First-principles data

Crystal	Symmetry	Case	Method	Remark	Formation energy [eV]
AlMgPt6	No. 123	V_{Al}^{×} defect, 32-atom supercell, referenced to the pure elements	hybrid DFT (HSE06)	doubtful: it includes the strain energy of another functional's geometry	4.14